Calculated properties

With PBEsol, we obtain for the band of the O-H stretch of weakly hydrogen-bonded OH bonded to Si (the lower in wavenumber of 2 such; one mode per cell) at the reacting site before the step O-H* + Si(nPr)Cl3 → O-Si(nPr)Cl2* + HCl on α-cristobalite SiO2(101) with 4.9 single silanols per nm² (1.6 nm² cell) an average length of the stretching bonds of 0.984 Å.